| compound | system | method | remark | result |
|---|---|---|---|---|
| non-crystalline Ga2O3 | Ga atom (bonded to 4 O; 3.27 Å from the defect) at an O vacancy (charge 0; the missing O was bonded to 3 Ga; nearest metals Ga at 1.3 Å, Ga at 1.7 Å, Ga at 3.0 Å, Ga at 3.2 Å and Ga at 3.3 Å) | HSE06 on r2SCAN geometries | such values missed their lab check; a learned potential made the glass; includes a lasting rearrangement of the glass | quadrupole coupling C_Q of ⁷¹Ga -9.0 MHz |
| low-density amorphous structure of InGaZnO4 at 5.24 grams per cubic centimetre | Ga atom (bonded to 4 O at 1.80 to 1.87 Å), defect-free, quenched sample 3 | DFT-r2SCAN | such values missed their lab check; a learned potential made the glass | quadrupole coupling C_Q of ⁷¹Ga -15.4 MHz; field-gradient asymmetry η 0.89 |
| amorphous In-Ga-Zn-O (In:Ga:Zn = 1:1:2) | Ga atom (bonded to 4 O; 3.75 Å from the defect) at interstitial H (charge -1; as H on metal; nearest metals Zn at 1.7 Å, In at 1.9 Å, Zn at 3.2 Å, Ga at 3.3 Å and Ga at 3.3 Å) | LAK on r2SCAN geometries | such values missed their lab check; a learned potential made the glass; usually not the lowest form at this charge | quadrupole coupling C_Q of ⁷¹Ga 13.1 MHz |
| amorphous In-Ga-Zn-O (In:Ga:Zn = 4:2:3) | Ga atom (bonded to 4 O; 3.78 Å from the defect) (the higher in coupling of 2 such) at an O vacancy (charge 0; the missing O was bonded to 2 In and 1 Ga; nearest metals Ga at 1.4 Å, In at 1.8 Å, In at 2.3 Å, Zn at 2.7 Å and Zn at 3.4 Å) | DFT-r2SCAN | such values missed their lab check; a learned potential made the glass | quadrupole coupling C_Q of ⁷¹Ga 17.7 MHz; field-gradient asymmetry η 0.36 |